| crystal | system | functional | remark | core-level Rh 3d5/2 binding energy (from the Fermi level, calibrated to one measured line) [eV] | core-level Rh 3d5/2 binding-energy shift (relative to the substrate's own line) [eV] | initial-state part of the Rh 3d5/2 shift (relative to the substrate's own line) [eV] | final-state (screening) part of the Rh 3d5/2 shift (relative to the substrate's own line) [eV] |
|---|---|---|---|---|---|---|---|
| pristine rhodium (111) substrate | surface Rh atom (bonded to H and 9 Rh; level with the adsorbate-free surface's top heavy atom; one of 6 alike) beside reacted SiH3(NiPr2) (split into C6H14NSi (on Rh) and 3 × H (on Rh)), coverage 1.01 per nm² | r²SCAN ΔSCF on r²SCAN+rVV10 geometries | its lab check passed, but had no case like this; other products may be lower | 306.83 | -0.39 | -0.44 | 0.05 |